adsorbed OH on Ni/Si-terminated NiSi(111) by rev-vdW-DF2 → shortest bond from adsorbate O to surface Si 1.66 Å, O-H bond length within the adsorbate 0.97 Å
O2 surface species on an MoSi2(112) slab (tetragonal, Si-terminated) by rev-vdW-DF2 (remark: the surface itself rearranges; some starts fell apart, so it may be short-lived) → shortest bond from adsorbate O to surface Si 1.73 Å, O-O bond length within the adsorbate 1.52 Å
OH on amorphous Si3N4 bearing NH2 and NH at 4.3 and 4.3 per nm², respectively, molecularly adsorbed at 0.86 per nm² by r2SCAN+rVV10 (remark: one small patch, and a learned potential made the glass; the surface is metastable, as it has a lower form; a bond of the surface opens) → shortest bond from adsorbate O to surface Si 1.66 Å, shortest hydrogen bond (N-H···O, from the surface's H to the acceptor) 2.00 Å, largest change in O-H bond length on adsorption -0.003 Å
OH adsorbed on Si(100)-(2×1), with one OH and one H on each dimer, and every OH on the same side of the row, molecularly adsorbed at 0.85 per nm² by r2SCAN+rVV10 (remark: at best metastable, as a reacted form is lower in r2SCAN+rVV10; a bond of the surface opens) → shortest bond from adsorbate O to surface Si 1.64 Å, shortest hydrogen bond (O-H···O, from the adsorbate's H to the acceptor) 1.97 Å, largest change in O-H bond length on adsorption -0.006 Å
SiH3OC(CH3)(CHC(CH3)(O)) adsorbed on Si-terminated MnP-type RhSi(011) (axes b < a < c) by rev-vdW-DF2 (remark: a lower, chelated state may have been missed) → shortest bond from adsorbate O to surface Si 1.70 Å, shortest bond from adsorbate C to surface Si 1.98 Å, longest C-C bond length within the adsorbate 1.53 Å, longest C-O bond length within the adsorbate 1.45 Å, O-Si bond length within the adsorbate 1.66 Å, longest Si-H bond length within the adsorbate 1.54 Å
SiO(ads) on Mo3Si(110) with Si termination by rev-vdW-DF2 → shortest bond from adsorbate O to surface Si 1.76 Å, shortest bond from adsorbate Si to surface Mo 2.38 Å, shortest bond from adsorbate Si to surface Si 2.55 Å, O-Si bond length within the adsorbate 1.66 Å
SiCl2OC(CH3)(CHC(CH3)(O)) adsorbed on the Si termination of PtSi(011) (unit cell with b < a < c) by rev-vdW-DF2 (remark: some starts fell apart, so it may be short-lived) → shortest bond from adsorbate O to surface Si 1.67 Å, shortest bond from adsorbate C to surface Si 1.96 Å, shortest bond from adsorbate Si to surface Si 2.34 Å, longest C-C bond length within the adsorbate 1.52 Å, longest C-O bond length within the adsorbate 1.45 Å, O-Si bond length within the adsorbate 1.64 Å
atomic O adsorbed on Si-terminated C54-TiSi2(111) precovered with 13.2 Si per nm², 1.36 nm² cell by rev-vdW-DF2 (remark: the search may have missed a lower arrangement of the layer) → shortest bond from adsorbate O to surface Si 1.68 Å
acetic acid adsorbed on dried amorphous SiO2, with strained, exposed Si and 1.4 free OH per nm², molecularly adsorbed at 0.69 per nm² by r2SCAN+rVV10 (remark: one small patch, and a learned potential made the glass; the surface is metastable, as it has a lower form; at best metastable, as a reacted form is lower in r2SCAN+rVV10) → shortest bond from adsorbate O to surface Si 1.79 Å, shortest hydrogen bond (O-H···O, from the adsorbate's H to the acceptor) 1.42 Å, largest change in O-H bond length on adsorption 0.097 Å, largest change in C-O bond length on adsorption -0.078 Å, largest change in C-C bond length on adsorption -0.017 Å
SiCl3OC(CH3)(CHC(CH3)(O)) surface species on Si-terminated NiSi2(111) by rev-vdW-DF2 (remark: a lower, chelated state may have been missed) → shortest bond from adsorbate O to surface Si 1.70 Å, shortest bond from adsorbate C to surface Si 2.03 Å, longest C-C bond length within the adsorbate 1.52 Å, longest C-O bond length within the adsorbate 1.44 Å, O-Si bond length within the adsorbate 1.62 Å, longest Si-Cl bond length within the adsorbate 2.05 Å